Compound & Case & Method & Remark & r$_{max}$(Mo–C), adsorbate-internal bonds [Å] & C-C bond length of the adsorbed species [Å] \\
\hline
Mo(C$_6$H$_6$)$_2$ adsorbed on the silicon-terminated (112) face of tetragonal MoSi$_2$ already carrying 15.7 silicon adatoms per square nanometer & 1.65 nm² surface supercell & rev-vdW-DF2 & the search may have missed a lower arrangement of the layer; the layer is metastable & 2.30 & 1.42 \\